the reaction Mo(HBr)(NH2)Br3* → Mo(NH2)Br3* + HBr* on Mo/N-terminated β-Mo2N(001) by harmonic transition-state theory on rev-vdW-DF2 (remark: this method missed its lab check on barriers) → log10(k_f/s⁻¹) at 200 °C 11.2, log10(k_f/s⁻¹) at 300 °C 11.6, log10(k_f/s⁻¹) at 400 °C 11.9, log10 of the reverse rate constant in s⁻¹ at 300 °C, per site at unit coverages 9.9